According to vdW-DF3-opt1, TiVSi2 (Pmc21) has a density of states within about 0.2 eV of the Fermi energy of 0.693 states/eV per atom.
At the r2SCAN level, PdNiGe2Si2 (R-3m) shows a calculated band gap of 0.00 eV.
At the HSE06 level, Zr2Ta3Ir (R-3m) (remark: doubtful: it includes the strain energy of another functional's geometry) shows a ΔEf of -0.48 eV per atom.
At the LDA level, Co3Rh (Pm-3m) (remark: doubtful: it includes the strain energy of another functional's geometry) shows a ΔEf of 0.13 eV per atom.